Calculated properties

1. Cs$_{4}$Fe$_{2}$S$_{5}$ (P-1): r2SCAN+rVV10 density 3.67 g/cm³, energy above competing phases 24 meV/atom, cohesive energy 3.74 eV/atom
2. (N$_{2}$O$_{4}$)(Cl$_{2}$) (P2$_{1}$/c): r2SCAN+D4 density 1.89 g/cm³, energy above competing phases 22 meV/atom
3. Na6PdI8 (I4/mmm), no spin: r2SCAN+rVV10 density 4.19 g/cm³, cohesive energy 2.72 eV/atom
4. alarsite (AlAsO$_{4}$): r2SCAN density 3.34 g/cm³, energy above competing phases -91 meV/atom, cohesive energy 5.15 eV/atom; vs experimental value: density 3.32 g/cm³ (alarsite)
5. LiBS2 (I-42d): r2SCAN+rVV10 density 2.33 g/cm³, cohesive energy 4.45 eV/atom
6. Mn$_{2}$CrBrCl$_{5}$ (P1): r2SCAN+U+rVV10 density 3.30 g/cm³, energy above competing phases 15 meV/atom
7. KIF2 (R-3m): PBE density 3.07 g/cm³, cohesive energy 2.99 eV/atom
8. PdP$_{2}$O$_{6}$ (Pmna): PBE density 3.36 g/cm³, energy above competing phases -55 meV/atom, cohesive energy 4.96 eV/atom
9. RbMnO$_{2}$ (I-42d): r2SCAN+rVV10 density 4.44 g/cm³, cohesive energy 4.39 eV/atom
10. CsAuO2 (C2/c): r2SCAN density 6.00 g/cm³, energy above competing phases -99 meV/atom, cohesive energy 3.31 eV/atom
11. ThMnCuSi$_{2}$ (P4$_{2}$/mmc): r2SCAN density 7.90 g/cm³, energy above competing phases 10 meV/atom, cohesive energy 5.09 eV/atom, states at Fermi level 0.31 per eV per atom
12. NaMnF$_{3}$ (Fddd): r2SCAN+U density 3.05 g/cm³, energy above competing phases 50 meV/atom; vs experimental value: NaMnF3 (Pnma): density 3.508 g/cm³ (X-ray density)
13. TmNi2Sn (Fm-3m): r2SCAN density 10.43 g/cm³, energy above competing phases 55 meV/atom, states at Fermi level 0.63 per eV per atom
14. Na$_{4}$OsO$_{5}$ (I4/m): r2SCAN density 5.06 g/cm³, energy above competing phases 80 meV/atom, cohesive energy 4.19 eV/atom
15. Fe5RhN4 (P-4m2): r2SCAN density 6.45 g/cm³, energy above competing phases 119 meV/atom, cohesive energy 4.84 eV/atom, states at Fermi level 0.52 per eV per atom
16. W$_{3}$Re$_{3}$Os$_{2}$Al$_{8}$ (P4mm): r2SCAN density 12.27 g/cm³, cohesive energy 6.09 eV/atom, states at Fermi level 0.33 per eV per atom